Computed values

formula, symmetry, case, method, "ω_log (r2SCAN, 0.1 holes/atom) [meV]"
orthorhombic ordered Mg₀.₅Zn₀.₅SiP₂, P222₁, "carriers: holes, per-atom: 0.1", r²SCAN, 19.6